Calculated properties

A Ti atom (bonded to 4 I, and to O of the surface) of intact adsorbed TiI4 on Si(100)-(2×1), with one OH and one H on each dimer, and every OH on the same side of the row (coverage 0.85 per nm²) was studied in r2SCAN ΔSCF on r2SCAN+rVV10 geometries (remark: not checked against measurements; the surface is metastable, as it has a lower form; less sure, as electrons probably drifted into a level that the hole pulls down; less sure for a transition metal in a compound), where its core-level Ti 2p3/2 binding-energy shift (relative to Ti bonded to 4 I in gaseous titanium tetraiodide) equals -2.23 eV and its final-state (screening) part of the Ti 2p3/2 shift (relative to Ti bonded to 4 I in gaseous titanium tetraiodide) equals -1.97 eV.
thermal ALD of PtSi on Si-terminated PtSi(011) (axes b < a < c) from Pt(CH3)2(CO)2, then SiH2Cl2 (doses: 10 Pa for 2 s then 100 Pa for 10 s, with 5 s purges) was studied in a mean-field microkinetic model on rev-vdW-DF2 (worse than guessing on published processes) (remark: this model missed its lab check; growth from the precursor alone may be false; the model has no sink for the precursor's carbon, so any that stays limits growth; saturation is unsure, as dense layers rebuild the surface; by-products leave only because the model's crowding weakens their binding; unlimited, CVD-like growth from an endless supply of gas, off the film's composition, with solid C favoured), where its net growth per cycle (GPC) of Si at 400 °C equals 0.011 atoms/nm².
A C atom (bonded to 3 H and N) of intact adsorbed HNEtMe on Ru(0001), with a quarter layer of O in hcp hollows (2×2) (coverage 0.99 per nm²) was studied in r2SCAN+rVV10, where its C–H bond length equals 1.09 Å, its C–N bond length equals 1.48 Å and its vertical distance above the highest heavy atom of the adsorbate-free surface equals 1.9 Å.
Zn-substituted GaAlAs₂ (P-4m2, 3.12% of Al atoms replaced, dopant density 3.4×10²⁰ cm⁻³) (chemically ordered alloy, periodic neutral impurities, r2SCAN lattice of the undoped host, spin-orbit coupling neglected) was studied in LAK on r2SCAN geometries (remark: not checked against measurements), where its Fermi velocity relative to that of the undoped band, corrected for supercell zone folding equals 0.95, its spectral weight retained by the unfolded band at E_F equals 88 %, its relative Zn weight in the band's Fermi-surface states equals 2.7 % and its contribution of the replaced host atom to the band at the Fermi surface before doping equals 0.3 %.
An In atom (with a share of the trapped electrons; neighbours O at 2.17, 2.19, 2.20 and 2.25 Å; nearest metal In at 2.94 Å; 1.91 Å from the defect) at an O vacancy holding one H (charge -1; as H on metal; the missing O was bonded to 2 In and 1 Ga; nearest metals In at 1.9 Å, In at 1.9 Å, Ga at 1.9 Å, In at 3.3 Å and Ga at 3.5 Å) in In-Ga-O in the amorphous phase (In:Ga at. ratio 1:2) was studied in r2SCAN (remark: a learned potential made the glass; metals trap two of the electrons, and in HSE06 such forms are almost never as stable as charge +1), where its increase in s-electron count within the atomic sphere relative to the same atom without the defect equals 0.10.
Within PBEsol on r2SCAN+rVV10 geometries, a free-standing (100) slab of polar orthorhombic (Pca21) HfO₂ with 6 cation layers (P ∥ c, 2 NH₃(ads) per face, 25 Å² cell) (remark: not checked against measurements; the bare film is only metastable; it may have no barrier to the lower form; only metastable) is found to have a ΔE_ads per NH₃ vs. the bare slab (exothermic if negative) of -0.913 eV.
Within HSE06, niobium at the gallium position (Nb_Ga) in β-Ga₂O₃ (charge +1, spin 1/2, on the Ga site with 6 O at a mean 2.00 Å, about Cs symmetry, nucleus: Ga with 4 O at 1.82 to 1.85 Å, 3.35 Å from the atom with the most spin, mean of 2 alike) is found to have a ⁶⁹Ga quadrupole coupling constant of 16.4 MHz, an EFG asymmetry parameter η of 0.23, a net spin within the atom's Voronoi cell of 0.005 electrons, a PAW-sphere s spin population of the atom of 0.003 electrons, a N_p↑ − N_p↓ in the atom's PAW sphere of 0.003 electrons and an atomic d spin population ρ_d (PAW sphere) of 0.001 electrons.
One H2 molecule in amorphous-phase GeSe was studied in PBE0-D3(BJ) on r2SCAN+rVV10 geometries (remark: not checked against measurements; a learned potential made the glass), where its E(host + gas) − E(host) − E(free gas) at the most stable site (median of 5 cells) equals -0.07 eV.
The zinc-zinc pair (Zn_Al–Zn_Al) in corundum (Al₂O₃) (charge +1, spin 3/2, about C1 symmetry, nucleus: Al with 6 O at 1.83 to 1.98 Å, 1.95 Å from the atom with the most spin) was studied in HSE06 (remark: the ground state is unsure; the isotropic part lacks core polarization), where its isotropic hyperfine parameter a for ²⁷Al equals -8.69 MHz and its ²⁷Al dipolar hyperfine coupling b (A_∥ = a_iso + 2b) equals -0.16 MHz.
Within r2SCAN+rVV10, the reaction Si-O + H2S → Si-SH + H-O of one molecule with one Si-O bond in OSG network (SiCOH) of composition Si₃₂C₁₆O₄₈H₃₂ whose bridging units are 25% CH₂ (single typical site: bond length 1.63 Å, Si under attack with 4 O neighbors, departing O with 2 Si neighbors and a bond angle of 144°) (remark: the glass is a bond-switching model) is found to have a ZPE(pre-reaction complex) − ZPE(free molecule) − ZPE(empty glass) of 0.03 eV, a zero-point correction to E_TS, with the free gas and the empty glass as reference of 0.12 eV and a ZPVE contribution to the reaction energy ΔE_r (w.r.t. the gas-phase reactant and guest-free glass) of 0.13 eV.
the surface reaction Al(CH₃)₂(ads) + MoO₂I₂(ads) → Al(CH₃)₂I(ads) + MoO₂I(ads) on Mo(111) was studied in harmonic transition-state theory on r2SCAN+rVV10//rev-vdW-DF2 (remark: the same calculation in rev-vdW-DF2 missed its lab check on barriers; a pose with a barely broken bond is lower; the barrier may be far too high, as the path may not begin at the reactant's lowest pose; the path's real top is probably higher; only an estimate, as no saddle converged), where its common logarithm of the rate constant of the back reaction in s⁻¹ per site, at 300 °C and unit coverages equals 1.0.
Gold at the aluminum position (Au_Al) in AlN (net magnetization 2 μB (q = +2), 3 μB (q = +1)) was studied in HISS (remark: a lower electronic state was found; one vibration describes it poorly; such barriers missed their lab check, and real ones can be far lower), where its ΔE_b for hole capture, q = +1 (classical, from potential energy curves along the configuration coordinate) equals 0.10 eV.